- magnesium monoxide (MgO) (space group Fm-3m), defect pair of H at an interstitial site and H at an interstitial site (Hᵢ–Hᵢ), charge +1, spin 1/2, about D2h symmetry, nucleus: Mg with 2 H at 1.91 Å and 4 O at 1.95 to 2.07 Å, 2.51 Å from the atom with the most spin, mean of 2 alike: DFT-HSE06 (remark: this charge is never the stable one; the isotropic part lacks core polarization) magnesium-25 hyperfine interaction along the principal axis of weakest coupling -16.7 MHz, ²⁵Mg A-tensor eigenvalue ranked second by absolute value -16.8 MHz, largest-magnitude principal value of the ²⁵Mg hyperfine tensor -22.1 MHz